Computed values

PET-MAD-S 1.6 (machine-learned potential) gives alpha-CsCl (Pm-3m) (+1.5% biaxial strain in the (111) plane) a strain energy per atom of 2.209 meV/atom and an average in-plane stress (σxx + σyy)/2 (tensile > 0) of 0.510 GPa. MACE-MPA-0 (machine-learned potential) predicts that Hf4Zr2C3N3 (Cm) ((010)-plane biaxial strain: +1.2%) has a strain energy per atom of 5.898 meV/atom and an average in-plane stress (σxx + σyy)/2 (tensile > 0) of 6.330 GPa. PBEsol predicts that GST124 (GeSb2Te4) (R-3m) ((10-10)-plane biaxial strain: +1.5%) has a strain energy per atom of 2.774 meV/atom and an average in-plane stress (σxx + σyy)/2 (tensile > 0) of 1.020 GPa. MACE-MPA-0 (machine-learned potential) gives W2RuFe3 (Ama2) ((010)-plane biaxial strain: -1%) a strain energy per atom of 3.431 meV/atom and an average in-plane stress (σxx + σyy)/2 (tensile > 0) of -4.392 GPa. Tersoff (force field) gives 21R-SiC (R3m) (+0.75% uniaxial strain along [1-100]) a strain energy per atom of 0.882 meV/atom and a uniaxial tensile stress (negative in compression) of 3.729 GPa. SevenNet-l3i5 (machine-learned potential) predicts that a two-dimensional crystal of HfVS4 (uniaxial ΔL/L0 = -1.6% along the in-plane direction orthogonal to a shortest lattice vector) has a strain energy per atom of 1.362 meV/atom and a σ2D (uniaxial, tensile positive) of -0.794 N/m. Tersoff (force field) gives ordered Si0.5Ge0.5 (Cm) (under biaxial strain of +3% in the (001) plane, other dimensions fixed) a strain energy per atom of 23.92 meV/atom and an average in-plane stress (σxx + σyy)/2 (tensile > 0) of 5.615 GPa. PET-OMat-S (machine-learned potential) gives YSc3O6 (R3) ((11-20)-plane biaxial strain: +3%) a strain energy per atom of 16.74 meV/atom and an average in-plane stress (σxx + σyy)/2 (tensile > 0) of 6.740 GPa. LDA gives SnO (Pmn21) (+2.4% biaxial strain in the (010) plane) a strain energy per atom of 5.113 meV/atom and an average in-plane stress (σxx + σyy)/2 (tensile > 0) of 1.782 GPa. PBE+D3(BJ) gives cubic indium phosphide (F-43m) (under uniaxial strain of +1.6% in the [001] direction) a strain energy per atom of 1.133 meV/atom and a uniaxial tensile stress (negative in compression) of 0.907 GPa. LDA gives TiSn2S2Se4 (P3m1) (-2% uniaxial strain along [11-20]) a strain energy per atom of 3.374 meV/atom and a uniaxial tensile stress (negative in compression) of -2.394 GPa. MACE-MPA-0 (machine-learned potential) predicts that Ti5Ga4 (P63/mcm) (under uniaxial strain of +2% in the [0001] direction) has a strain energy per atom of 3.662 meV/atom and a uniaxial tensile stress (negative in compression) of 3.614 GPa. PBEsol predicts that ordered CoAgIn1.5Al1.5 (Pm) ((001)-plane biaxial strain: -4.5%) (remark: doubtful) has a strain energy per atom of 31.96 meV/atom. PBEsol predicts that ordered HgS0.5Se0.5 (P3m1) ((0001)-plane biaxial strain: -1.2%) has a strain energy per atom of 2.370 meV/atom and an average in-plane stress (σxx + σyy)/2 (tensile > 0) of -1.030 GPa. PBEsol gives AgCuAl2 (P4mm) (under uniaxial strain of +1.5% in the [100] direction) (remark: doubtful) a strain energy per atom of 0.495 meV/atom. PET-OMat-S (machine-learned potential) gives cubic zinc telluride ((110)-plane biaxial strain: +1%) a strain energy per atom of 1.473 meV/atom and an average in-plane stress (σxx + σyy)/2 (tensile > 0) of 0.771 GPa. MACE-MPA-0 (machine-learned potential) predicts that MnCo6Pt (P4/mmm) ((100)-plane biaxial strain: +0.75%) has a strain energy per atom of 0.942 meV/atom and an average in-plane stress (σxx + σyy)/2 (tensile > 0) of 1.678 GPa. PET-OMat-S (machine-learned potential) gives Mn2SnS4 (Cmmm) (-1.2% biaxial strain in the (001) plane) a strain energy per atom of 1.732 meV/atom and an average in-plane stress (σxx + σyy)/2 (tensile > 0) of -1.163 GPa. r2SCAN+D3(BJ)-ATM gives Ba3SnTi2O9 (P4/mmm) (under biaxial strain of +1% in the (100) plane, other dimensions fixed) a strain energy per atom of 3.362 meV/atom and an average in-plane stress (σxx + σyy)/2 (tensile > 0) of 3.979 GPa. PBEsol predicts that t-hafnium oxide (sheared by +3% between the [001] and [100] axes) has a strain energy per atom of 0.884 meV/atom and a stress in shear of 0.866 GPa. GFN1-xTB (tight binding) gives hexagonal indium nitride ((0001)-plane biaxial strain: +2%) a strain energy per atom of 5.633 meV/atom and an average in-plane stress (σxx + σyy)/2 (tensile > 0) of 2.531 GPa. r2SCAN predicts that MgTiCo6C2 (P4/mmm) (under uniaxial strain of -2% in the [100] direction) has a strain energy per atom of 4.987 meV/atom and a uniaxial tensile stress (negative in compression) of -7.812 GPa. PBE gives cubic BaTiO3 (Pm-3m) (+1% biaxial strain in the (001) plane) a strain energy per atom of 2.310 meV/atom and an average in-plane stress (σxx + σyy)/2 (tensile > 0) of 2.882 GPa. PBE gives RhCu2Al6 (C2/m) (under uniaxial strain of +2% in the [100] direction, other dimensions fixed) a strain energy per atom of 3.541 meV/atom and a uniaxial tensile stress (negative in compression) of 3.489 GPa.